- InGaZnO4 in a low-density amorphous state at 5.53 g/cm³, In atom (bonded to 5 O; 3.69 Å from the defect) at interstitial H (charge +1; as a hydroxyl; nearest metals In at 2.6 Å, In at 2.6 Å, Zn at 2.8 Å, Ga at 3.0 Å and Ga at 3.0 Å): HSE06 on r²SCAN geometries (remark: such values missed their lab check, which had only other elements; a learned potential made the glass; the sign means little, as η is near 1) quadrupole coupling C_Q of ¹¹⁵In -269 MHz